Task: estimate the r2SCAN-D4//ωB97X-D3(BJ) result for the gas-phase oxidative addition NiCl2 + N2H4 → Ni(NH2)2Cl2 (remark: the same calculation in ωB97M-V missed its lab check on activation energies; spin-contaminated).
Answer: enthalpy of the transition state at 298 K relative to the separated reactants for step 2 of 2 on the triplet pathway 39.8 kJ/mol

Q: What does RPBE give for Si diffusion along the Σ3(111)[1-10] symmetric tilt GB in bcc W (remark: the same calculation in r2SCAN missed its lab check)?
A: The E_seg relative to the most stable bulk W site (negative = bound) is -1.43 eV.

Q: What does hybrid DFT (HSE06) give for C replacing Si near the SiO2/4H-SiC interfaces on both polar faces (model 3) (5.1 Å into the amorphous SiO2 from interface 1, the Si face, (0001), of 4H-SiC against SiO2, at a site bonded to 4 O) (remark: one site in one model; one charge is only metastable; includes a wider rearrangement of the stack; its depth differs with its charge; this method missed its lab check)?
A: The E_t − E_v (-1/-2), 4H-SiC is 3.84 eV, the E_C − ε(-1/-2) of 4H-SiC is -0.70 eV, the ε(-1/-2) − E_VBM, a-SiO2 is 6.50 eV and the trap level (-1/-2) below E_C of a-SiO2 is 0.97 eV.

Q: What does LAK with a full core hole on r2SCAN geometries give for an O atom (of a hydroxyl; neighbours Ga at 1.94 Å (which has 5 O), In at 2.31 Å (6 O); H at 0.968 Å; 0.97 Å from the defect) at interstitial H (charge +1; as a hydroxyl; nearest metals Ga at 2.4 Å, Ga at 2.6 Å, In at 2.8 Å, In at 3.1 Å and Zn at 3.3 Å) in amorphous InGaZnO4 of low density (5.24 g/cm³) (remark: such values missed their lab check; a learned potential made the glass; includes a lasting rearrangement of the glass)?
A: The ΔE_onset (O K-edge XAS, relative to the same atom without the defect) is 2.01 eV and the O K-edge absorption centroid shift relative to the same atom without the defect is 0.83 eV.

Q: What does r2SCAN+rVV10 give for the reaction La-O + HCl → La-Cl + H-O of one molecule with one La-O bond in amorphous-phase La2O3 (at one 2.46 Å bond picked as typical, with the attacked La bonded to 7 O, and the leaving O to 4 La at angles of 104°, 106° and 135° to the bond, before the molecule comes) (remark: a learned potential made the glass)?
A: The net Bader charge of the lanthanum atom under attack is 2.08 e and the leaving O Bader charge is -1.40 e.

Q: What does hybrid DFT (HSE06) give for an O atom (bonded to 1 Al at 1.74 Å and 2 In at 2.08 to 2.20 Å; 3.1 Å from the defect's centre; 0.1 Å into the bixbyite In2O3 from the interface) at an O vacancy with added F (charge +1; 1.4 Å into the amorphous Al2O3 from the interface) in a stack of amorphous Al2O3 on bixbyite In2O3(001) (remark: one small model of the interface)?
A: The IAO-derived net atomic charge q(O) in the ground state is -0.86 e.

Q: What does r2SCAN ΔSCF on r2SCAN+rVV10 geometries give for a surface Ni atom (bonded to 5 Si, and to Al of the adsorbate; 0.2 Å below the adsorbate-free surface's top heavy atom) beside intact adsorbed AlMe2(OiPr) on bare NiSi (010) substrate (Pnma axes, b < a, c) (coverage 0.44 per nm²) (remark: its lab check passed, but had no case like this; the thin slab distorts; the surface is metastable, as it has a lower form; its calibration, in a metal, may not carry over; at best metastable, as a reacted form is lower)?
A: The Ni 2p3/2 core-level binding energy relative to E_F (calibrated against one experimental peak) is 853.48 eV.

Q: What does LAK on r2SCAN geometries give for an O atom (bonded to 1 Ga and 2 Zn; 2.64 Å from the defect) at an O vacancy (charge 0; the missing O was bonded to 1 Ga and 3 Zn; nearest metals Ga at 1.4 Å, Zn at 1.6 Å, Zn at 2.2 Å, Zn at 2.3 Å and Zn at 3.2 Å) in amorphous Ga-Zn-O with Ga:Zn = 1:2 (remark: such values missed their lab check; a learned potential made the glass)?
A: The ¹⁷O quadrupolar coupling constant C_Q is 4.62 MHz.

Q: What does DFT (r2SCAN) give for an extra W atom in hydrogenated amorphous silicon carbonitride (SiCN:H) with 21% H (charge +3, mean over cells' lowest sites) (remark: the glass is a bond-switching model; the guest binds to a flaw of the glass in some cells)?
A: The net Bader charge of W is 1.75 e and the total magnetisation is 1 μB.

Task: estimate the r2SCAN on r2SCAN+rVV10 geometries result for a surface Co atom (bonded to 7 Si, and to Cl of the adsorbate; 0.4 Å below the adsorbate-free surface's top heavy atom) beside intact adsorbed WOCl4 on clean CoSi2(111) surface with Si–Co–Si trilayer termination (coverage 0.91 per nm²) (remark: partly dissociated, with a bond stretched by over 18%; at best metastable, as a reacted form is lower).
Answer: net Bader charge of the cobalt atom in the ground state -0.70 e and Bader atomic charge q(Co) in the core-hole final state, hole charge counted -0.47 e

Task: estimate the hybrid DFT (HSE06) result for V_Si near the SiO2/Si0.5Ge0.5(001) interface (Si0.5Ge0.5 strain-relaxed) (4.9 Å into the Si0.5Ge0.5 from interface 2, at a site bonded to 2 Ge + 2 Si) (remark: one site in one model; one charge is only metastable; the defect moves or rebonds away from this site; a nearby site is lower; a lower state of another sort isn't counted; its rebonding leaves an atom further out short of a bond; this method missed its lab check; includes rebonding).
Answer: vertical charge transition level above the Si0.5Ge0.5 VBM (charge -1 → -2) 0.92 eV, vertical charge transition level above the Si0.5Ge0.5 VBM (charge -2 → -1) 0.76 eV and configuration-coordinate difference ΔQ between the -1 and -2 charge states 14.7 amu^½ Å

Task: estimate the r2SCAN+rVV10 result for MoF6 adsorbed on fluorinated bixbyite In2O3(111), with 3.4 bridging F per nm² (coverage 0.56 per nm², reacted: split into MoOF5 (with O from the surface, on In) and F (on In), 1 Mo-F bond opened) (remark: not checked against measurements; other products may be lower).
Answer: reaction energy for chemisorption from the gas, with reaction at the surface (negative = exothermic) -2.63 eV

Q: What does RPBE give for Ti2 cluster adsorbed on clean NiAl(110) (lowest form found, unreacted with the surface) (remark: the same calculation in r2SCAN+rVV10 missed its lab check)?
A: The island binding energy per atom with respect to well-separated adatoms (> 0 if bound) is 0.13 eV, the dissociation energy for loss of one atom as an isolated adatom is 0.25 eV, the ΔE per atom relative to bulk metal is 1.10 eV and the E_b = (E_slab + n E_atom − E_cluster/slab)/n is 3.72 eV.

Q: What does ωB97M-V/C-PCM//B3LYP-D4 give for aqueous Nb–N bond cleavage by H2O2 (O–O bond intact) in the NbO(OH)2-NHNbO(OH)2 cluster model of an oxidized niobium nitride surface (3 further explicit waters, etchant at 1 mol/L, a path on which the metal first binds the new group) (remark: this method missed its lab check; the metal has fewer neighbors than in many solids, so may react far more easily than its film; the metal may hold too few waters; ωB97M-V's barriers on metals are below measured ones; forms with a further bridge, which can be much lower, were left out)?
A: The activation free energy at 25 °C (largest rise from the reactants or any earlier minimum) is 4.9 kJ/mol and the lg(k/s⁻¹) per bond from Eyring theory at 25 °C and c(etchant) = 1 mol/L is 11.9.

Task: estimate the RPBE//rev-vdW-DF2 result for the reaction 5 HfN(s) + Hf(N(CH3)2)3Cp(g) → 2 Hf3N4(s) + 21/4 C(s) + 23/4 CH4(g) (remark: this method missed its lab check, putting depositions too far uphill).
Answer: reaction energy without zero-point or thermal corrections -5.91 eV, reaction free energy at 200 °C with each gas at 1 bar -8.87 eV, reaction free energy at 300 °C with each gas at 1 bar -9.39 eV and reaction free energy at 400 °C with each gas at 1 bar -9.90 eV

Task: estimate the rev-vdW-DF2 result for the band of the antisymmetric C-H stretch of CH3 bonded to N (the higher in wavenumber of 2 such; 3 modes per cell) at the reacting site after the step O-SiMe3* + ZrCp(NMe2)3 → O-Zr(C5H5)(NMe2)2* + SiMe3(NMe2) (earlier: SiMe3(NMe2) binds at O-H and loses NMe2 as HNMe2) on α-cristobalite SiO2(101) with 4.9 single silanols per nm² (1.6 nm² cell) (remark: such values missed their lab check in r2SCAN+rVV10; the product may have lower forms).
Answer: intensity-weighted harmonic frequency ΣI_iω_i/ΣI_i 3026 cm^-1

Task: estimate the r2SCAN+rVV10 result for a 5-atom Mn cluster on bare RuO2(110) (unreacted with the surface) (remark: this method missed its lab check; rests on an intact structure that is metastable against reacting with the surface; the slab's magnetism may be an artefact).
Answer: energy of the heaped or upright form relative to the flat-lying form 1.34 eV

Task: estimate the DD-PBE0 result for amorphous gallium zinc oxide (2:1 Ga:Zn) with one O replaced by F (remark: a learned potential made the glass; not checked against measurements; a lower hop is often missed; one hop doesn't show how mobile it is).
Answer: site-to-site standard deviation of the lowest single-hop migration barrier of F in charge state +1 0.37 eV

Q: What does RPBE-D3(0) on r2SCAN+rVV10 geometries give for one H atom on free-standing 1H-MoS2 monolayer doped with one O on an upper-face S site (where it lands from above)?
A: The total magnetization is 1 μB.

Task: estimate the r2SCAN ΔSCF on r2SCAN+rVV10 geometries result for a Cl atom (bonded to 3 Zn of the surface) of reacted SiMe3Cl (split into C3H9FSi (with F from the slab, with no bond to the surface) and Cl (on Zn)) on fluorinated wurtzite ZnO(0001), with 5.6 bridging F per nm² (coverage 0.92 per nm²) (remark: its lab check passed, but had no case like this; the slab has an unscreened polarization field; the slab's own field lowers the top's lines by roughly 0.2 eV against the substrate's; other products may be lower).
Answer: Cl 2p3/2 core-level binding energy (CLBE, from the surface's pre-adsorption vacuum level, aligned to one measured peak) 204.30 eV

Task: estimate the LAK ΔSCF on r2SCAN geometries result for an O atom (neighbours Zn at 1.94 Å (which has 4 O), Zn at 1.96 Å (3 O), In at 2.26 Å (5 O), In at 2.32 Å (6 O); 2.61 Å from the defect) at an O vacancy holding one H (charge +1; as H on metal; the missing O was bonded to 4 Zn; nearest metals Zn at 1.9 Å, Zn at 1.9 Å, Zn at 2.0 Å, Zn at 2.5 Å and Zn at 3.5 Å) in amorphous In-Zn-O with In:Zn = 1:2 (remark: not checked against measurements; a learned potential made the glass; without the cell's charged background, about 0.2 eV higher per unit of positive charge).
Answer: XPS chemical shift ΔE_b of the O 1s level relative to its mean in the defect-free film 0.18 eV

Task: estimate the DFT (r2SCAN) result for copper(I) iodide (F-43m, #216) (in tension along [110], other stresses relaxed) (remark: past the first instability in r2SCAN).
Answer: shortest Cu–I bond length at peak stress among bonds present in the unstrained crystal 2.57 Å and longest Cu-I distance at maximum stress among pairs that are neighbours in the undeformed lattice 2.81 Å

Q: What does r2SCAN on HSE06 geometries give for Be on Ga's site next to In on Ga's site in beta-Ga2O3 (C2/m) (charge +1, spin 1, on the Ga site with 4 O at a mean 1.84 Å and the Ga site with 6 O at a mean 2.00 Å, about C1 symmetry, nucleus: Ga with 4 O at 1.82 to 1.93 Å, 3.2 Å from the atom with the most spin) (remark: the isotropic part lacks core polarization; in a test radical the isotropic part was over 25% off the all-electron value)?
A: The isotropic hf interaction constant a of ⁶⁹Ga is -32.6 MHz and the ⁶⁹Ga anisotropic hyperfine parameter b (A∥ = a + 2b) is 0.64 MHz.

Q: What does ωB97M-V//ωB97X-D3(BJ) give for the reactant complex of the gas-phase oxidative addition Ir(C2H4)(acac) + CH3OH → IrH(C2H4)(CH3O)(acac) (singlet; acac: acetylacetonate) (remark: not checked against measurements)?
A: The relative enthalpy at 298 K (vs. separated reactants) is -124.5 kJ/mol.